[HSE06+D3(BJ)] Hg₂AsI (#160): calculated band gap = 0.00 eV
[SCAN] Ta₃Zr₂C₅ (#166): calculated band gap = 0.00 eV
[LDA] Al4B3P7 (Cm): calculated band gap = 0.69 eV
[PBE] VO₂ (#136), in the SnO₂ lattice: calculated band gap = 0.00 eV; vs expt.: unstrained VO2 (P21/c): optical gap = 0.6 eV (threshold of d-d transitions, optical absorption)
[PBEsol] MnRbSb (#129), +3% biaxial (001) strain at constant perpendicular cell length: calculated band gap = 0.77 eV
[LAK] AgNaCl₂ (#166): calculated band gap = 3.27 eV
[r2SCAN] ScRuBi₂O₆ (#123): calculated band gap = 0.00 eV
[GW (G₀W₀@PBE)] SnSiC₂ (#115), (100)-plane biaxial strain: -0.5%: calculated band gap = 1.67 eV
[HSE06@PBE] 19H-SiC (P3m1), -1.2% biaxial strain in the (0001) plane: calculated band gap = 2.86 eV; vs expt.: unstrained SiC (6H): band gap = 3.03 eV (indirect; same value listed for 0 K and room temperature)
[r2SCAN] MoSe2, sheet, +2% biaxial strain in its plane: calculated band gap = 1.29 eV
[PBE] LiKHI (#99), (100)-plane biaxial strain: -1.5%: calculated band gap = 3.85 eV
[PBE+D3] Cu2AuAg (Pmm2), +0.5% biaxial strain in the (001) plane: calculated band gap = 0.00 eV
[PW91] TiHfLaKO₆ (#216): calculated band gap = 2.48 eV
[vdW-DF2] Si₇C (#8): calculated band gap = 0.00 eV
[HSE06@PBE] Bi₄SeTe₅, sheet, in-plane uniaxial ε = +3.6%, ⊥ shortest lattice translation: calculated band gap = 1.00 eV
[r2SCAN+rVV10] Ga₃SbN₄ (#8): calculated band gap = 0.56 eV
[HSEsol] PbTiSrBaO₆ (#25), (001)-plane biaxial strain: +1.6%: calculated band gap = 2.43 eV
[PBE+D3] SiGe₅N₈ (#6), under uniaxial strain of -0.75% in the [001] direction: calculated band gap = 2.56 eV
[SCAN] TiHfNbN3 (P3m1), on the lattice of TiTaNbN3: calculated band gap = 0.00 eV
[LDA] WHfS2Se2 (P-6m2), on the lattice of WMoS2Se2: calculated band gap = 0.00 eV
[PBE0@PBE] MgSn₅O₆ (#99), (001)-plane biaxial strain: +1.6%: calculated band gap = 1.81 eV
[mBJ] spinel Ni₂GeO₄, +1.5% biaxial (001) strain at constant perpendicular cell length: calculated band gap = 3.33 eV
[PBEsol] Li2NbTaO6 (R3): calculated band gap = 4.11 eV
[HSE06@PBE] CdTe, [110], [001] shear strain component = +3%: calculated band gap = 1.37 eV; vs expt.: unstrained CdTe (F-43m): band gap = 1.45 eV (298 K)